Calculated properties

Crystal, System, Functional, Remark, Result
α-cristobalite SiO2(101) slab with a surface concentration of 4.9 Cl atoms per nm², "etch step (*O)3SiCl + H2O(g) → (*O)3Si(OH) + HCl(g) (H2O replacing Cl), in-plane supercell area: 1.63 nm2", ωB97M-V//r2SCAN+rVV10, r2SCAN+rVV10 missed its lab check on barriers; a higher saddle may lie on the way, "ΔE‡ relative to the adsorbed state 0.96 eV; transition-state energy vs. reactants at infinite separation 0.67 eV; reverse barrier from the adsorbed products 1.10 eV; max_(i<j) (E_j − E_i) along the reaction path, including desorption 0.96 eV"
H-terminated Si(100)-(2×1) (one H per dimer atom), "etch step (*O)(*Si)(*SiH)SiF + HF(g) + H2O(g) → (*Si)(*SiH)SiF2···*OH + H2O(g) (HF adding across the Si-O back bond, with H2O as the proton's relay; O inserted in one of its back bonds), lateral cell size: 1.18 nm²", rev-vdW-DF2//r2SCAN+rVV10, r2SCAN+rVV10 missed its lab check on barriers, intrinsic activation barrier (referenced to the adsorbed reactants) 0.62 eV; relative TS energy (separated reactants = 0) -0.24 eV; reverse barrier from the adsorbed products 0.15 eV